Ba₅InSi₂ in I4/mcm, neutral In vacancy defect (Vac_{In}), 32 atoms/cell by DFT-HSE06 → average DOS within approximately ±0.4 eV of the Fermi level 0.556 states/eV per atom
Ru₈PtRh₃ in P1̄, intermediate pair by DFT-r2SCAN → average DOS within approximately ±0.4 eV of the Fermi level 0.981 states/eV per atom, pairwise interaction energy ΔE_int (positive = repulsive) -0.011 eV
CaPt3Al2 in P6/mmm, neutral Al vacancy, 36-atom cell by r2SCAN+SOC → average DOS within approximately ±0.4 eV of the Fermi level 0.327 states/eV per atom
Ti₄AuGaC₂ in P6̄m2, substitutional Sn impurity at the Ga site (Sn_{Ga}), 1/4 substitution by DFT-HSE06 → average DOS within approximately ±0.4 eV of the Fermi level 0.424 states/eV per atom
Ca2PtAl3 in R-3m, Mg substituting for Ca, 6.25% Mg by optB88-vdW → average DOS within approximately ±0.4 eV of the Fermi level 0.459 states/eV per atom
titanium monoxide in P6̄2m, substitutional Ir impurity at the Ti site (Ir_{Ti}) (6-fold site), 1/18 substitution by HSE03 → average DOS within approximately ±0.4 eV of the Fermi level 0.134 states/eV per atom
Ti₃Fe₈Al in R3m, neutral Ti vacancy defect (Vac_{Ti}) (next to 1 Al, 12 Fe and 3 Ti), 36 atoms/cell by DFT-r2SCAN (remark: doubtful: the average over energy may be far from the value at the Fermi level itself, and can even change the other way) → average DOS within approximately ±0.4 eV of the Fermi level 0.600 states/eV per atom
TaFePt₂ in I4/mmm by DFT-r2SCAN → average DOS within approximately ±0.4 eV of the Fermi level 0.469 states/eV per atom, electron spin polarization in an energy window around EF -46.86 %, largest atomic spin magnetic moment 2.904 μ_B